r2SCAN+rVV10 gives silicon-alloyed rutile TiO₂ containing 1 Si in place of Ti per 8 formula units ((110) film clamped to the lattice of SnO2, space group P1) (remark: not checked against measurements; for one orientation of the dopants) an average distance from Ti to its bonded neighbors of 1.911 angstrom, a shortest bond distance involving titanium of 1.744 angstrom, an effective coordination number (ECN) of titanium of 4.5, a maximum Ti displacement from the ideal position of 0.43 angstrom, an average distance from Si to its bonded neighbors of 1.659 angstrom and a shortest bond distance involving silicon of 1.627 angstrom.

r2SCAN+rVV10 predicts that the anatase polymorph of TiO₂ ((001) film at +1% biaxial strain, space group I41/amd) (remark: not checked against measurements) has an average distance from Ti to its bonded neighbors of 1.952 angstrom, a shortest bond distance involving titanium of 1.943 angstrom, an effective coordination number (ECN) of titanium of 6, a maximum Ti displacement from the ideal position of 0.00 angstrom and a maximum O displacement from the ideal position of 0.02 angstrom.

r2SCAN+rVV10 predicts that B-doped, O-deficient anatase TiO₂ (2 B_Ti + 1 V_O in 8 f.u.) (lowest arrangement found, stress-free, space group P1) (remark: not checked against measurements; the anatase cell is probably only metastable) has an average distance from Ti to its bonded neighbors of 1.917 angstrom, a shortest bond distance involving titanium of 1.723 angstrom, an effective coordination number (ECN) of titanium of 5.3, a maximum Ti displacement from the ideal position of 0.32 angstrom, an average distance from B to its bonded neighbors of 1.368 angstrom and a shortest bond distance involving boron of 1.323 angstrom.

r2SCAN+rVV10 predicts that α-PbO2-type TiO2 with 2 Sc for Ti and 1 O vacancy in 16 formula units (lowest arrangement found, stress-free, space group P1) (remark: not checked against measurements; the α-PbO2-type cell's phonons weren't tested) has an average distance from Ti to its bonded neighbors of 1.928 angstrom, an effective coordination number (ECN) of titanium of 5.3, an average distance from Sc to its bonded neighbors of 2.103 angstrom and an effective coordination number (ECN) of scandium of 5.8.

r2SCAN+rVV10 gives a rutile cell of 8 TiO₂ formula units in which 2 Sc and 1 Mo occupy Ti sites (lowest arrangement found, stress-free, space group Imm2) (remark: not checked against measurements) an average distance from Ti to its bonded neighbors of 1.927 angstrom, a shortest bond distance involving titanium of 1.803 angstrom, an effective coordination number (ECN) of titanium of 5.3, a maximum Ti displacement from the ideal position of 0.28 angstrom, an average distance from Mo to its bonded neighbors of 1.835 angstrom and a shortest bond distance involving molybdenum of 1.768 angstrom.

r2SCAN+rVV10 predicts that anatase TiO2 with 1 Al for Ti and 1 Sb for Ti in 8 formula units (lowest arrangement found, stress-free, space group P-42m) (remark: not checked against measurements) has an average distance from Ti to its bonded neighbors of 1.945 angstrom, an effective coordination number (ECN) of titanium of 5.9, an average distance from Al to its bonded neighbors of 1.903 angstrom, an effective coordination number (ECN) of aluminum of 6, an average distance from Sb to its bonded neighbors of 1.972 angstrom and an effective coordination number (ECN) of antimony of 6.

r2SCAN+rVV10 gives Lu-doped, O-deficient anatase TiO₂ (2 Lu_Ti + 1 V_O in 8 f.u.) (lowest arrangement found, stress-free, space group P1) (remark: not checked against measurements; the anatase cell is probably only metastable; the anatase cell is partly reconstructed) an average distance from Ti to its bonded neighbors of 1.899 angstrom, a shortest bond distance involving titanium of 1.726 angstrom, an effective coordination number (ECN) of titanium of 4.9, a maximum Ti displacement from the ideal position of 0.71 angstrom, an average distance from Lu to its bonded neighbors of 2.199 angstrom and a shortest bond distance involving lutetium of 2.080 angstrom.

r2SCAN+rVV10 predicts that α-PbO2-type TiO2 with 1 Pb for Ti and 1 O vacancy in 12 formula units (lowest arrangement found, stress-free, space group P1) (remark: not checked against measurements; the α-PbO2-type cell is partly reconstructed; the α-PbO2-type cell's phonons weren't tested) has an average distance from Ti to its bonded neighbors of 1.932 angstrom, an effective coordination number (ECN) of titanium of 5.3, an average distance from Pb to its bonded neighbors of 2.346 angstrom and an effective coordination number (ECN) of lead of 4.9.

r2SCAN+rVV10 predicts that a rutile cell of 8 TiO₂ formula units in which 2 In and 2 Sb occupy Ti sites (lowest arrangement found, stress-free, space group C2/m) (remark: not checked against measurements) has an average distance from Ti to its bonded neighbors of 1.963 angstrom, a shortest bond distance involving titanium of 1.888 angstrom, an effective coordination number (ECN) of titanium of 5.8, a maximum Ti displacement from the ideal position of 0.07 angstrom, an average distance from In to its bonded neighbors of 2.123 angstrom and a shortest bond distance involving indium of 2.122 angstrom.

r2SCAN+rVV10 predicts that the (100)-oriented 180° domain wall in tetragonal PbTiO₃ (held at its room-temperature lattice) has a mean Ti bond length inside a domain of 2.010 angstrom, a mean Pb bond length inside a domain of 2.653 angstrom, a mean Ti bond length at the domain wall of 2.004 angstrom, a mean Pb bond length at the domain wall of 2.819 angstrom, an average bond distance around Pb in the transition state of domain-wall migration of 2.827 angstrom and an average bond distance around Ti in the transition state of domain-wall migration of 1.994 angstrom.

r2SCAN+rVV10 gives α-PbO₂-type TiO₂ with 1 Mg substituted for Ti and 1 O vacancy per 16 formula units (lowest arrangement found, stress-free, space group P1) (remark: not checked against measurements; the α-PbO2-type cell's phonons weren't tested) an average distance from Ti to its bonded neighbors of 1.932 angstrom, an effective coordination number (ECN) of titanium of 5.4, an average distance from Mg to its bonded neighbors of 1.999 angstrom and an effective coordination number (ECN) of magnesium of 4.9.

r2SCAN+rVV10 gives anatase TiO2 with 2 Dy for Ti and 1 O vacancy in 16 formula units (lowest arrangement found, stress-free, space group P1) (remark: not checked against measurements; the anatase cell is probably only metastable) an average distance from Ti to its bonded neighbors of 1.934 angstrom, an effective coordination number (ECN) of titanium of 5.6, an average distance from Dy to its bonded neighbors of 2.207 angstrom and an effective coordination number (ECN) of dysprosium of 5.7.

r2SCAN+rVV10 gives anatase TiO₂ co-doped with 1 Mg and 2 Ta on Ti sites per 16 formula units (lowest arrangement found, stress-free, space group P-4m2) (remark: not checked against measurements) an average distance from Ti to its bonded neighbors of 1.947 angstrom, an effective coordination number (ECN) of titanium of 5.9, an average distance from Mg to its bonded neighbors of 2.021 angstrom, an effective coordination number (ECN) of magnesium of 5.7, an average distance from Ta to its bonded neighbors of 1.969 angstrom and an effective coordination number (ECN) of tantalum of 5.9.

r2SCAN+rVV10 gives hafnium-alloyed rutile TiO₂ containing 1 Hf in place of Ti per 8 formula units ((101) film clamped to the lattice of SnO2, space group P1) (remark: not checked against measurements; for one orientation of the dopants) an average distance from Ti to its bonded neighbors of 1.951 angstrom, a shortest bond distance involving titanium of 1.852 angstrom, an effective coordination number (ECN) of titanium of 5.4, a maximum Ti displacement from the ideal position of 0.23 angstrom, an average distance from Hf to its bonded neighbors of 2.080 angstrom and a shortest bond distance involving hafnium of 2.050 angstrom.

r2SCAN+rVV10 predicts that tin-alloyed rutile TiO₂ containing 1 Sn in place of Ti per 8 formula units ((101) film clamped to the lattice of SnO2, space group P1) (remark: not checked against measurements; for one orientation of the dopants) has an average distance from Ti to its bonded neighbors of 1.951 angstrom, a shortest bond distance involving titanium of 1.848 angstrom, an effective coordination number (ECN) of titanium of 5.4, a maximum Ti displacement from the ideal position of 0.23 angstrom, an average distance from Sn to its bonded neighbors of 2.069 angstrom and a shortest bond distance involving tin of 2.032 angstrom.

r2SCAN+rVV10 gives an anatase cell of 8 TiO₂ units with 6 of its titanium atoms replaced by tin (one quasi-random cell, stress-free, space group C2/m) (remark: not checked against measurements) an average distance from Ti to its bonded neighbors of 1.969 angstrom, a shortest bond distance involving titanium of 1.931 angstrom, an effective coordination number (ECN) of titanium of 6, a maximum Ti displacement from the ideal position of 0.07 angstrom, an average distance from Sn to its bonded neighbors of 2.052 angstrom and a shortest bond distance involving tin of 2.015 angstrom.

r2SCAN+rVV10 predicts that α-PbO2-type TiO2 with 1 Al for Ti and 1 Sb for Ti in 16 formula units (lowest arrangement found, stress-free, space group P1) (remark: not checked against measurements; the α-PbO2-type cell's phonons weren't tested) has an average distance from Ti to its bonded neighbors of 1.940 angstrom, an effective coordination number (ECN) of titanium of 5.5, an average distance from Sb to its bonded neighbors of 1.979 angstrom, an effective coordination number (ECN) of antimony of 6, an average distance from Al to its bonded neighbors of 1.920 angstrom and an effective coordination number (ECN) of aluminum of 5.9.

r2SCAN+rVV10 gives hafnium-alloyed rutile TiO₂ containing 1 Hf in place of Ti per 8 formula units ((110) film at +2% biaxial strain, space group C2/m) (remark: not checked against measurements; for one orientation of the dopants; its symmetry isn't settled) an average distance from Ti to its bonded neighbors of 1.951 angstrom, a shortest bond distance involving titanium of 1.811 angstrom, an effective coordination number (ECN) of titanium of 5.5, a maximum Ti displacement from the ideal position of 0.25 angstrom, an average distance from Hf to its bonded neighbors of 2.076 angstrom and a shortest bond distance involving hafnium of 2.073 angstrom.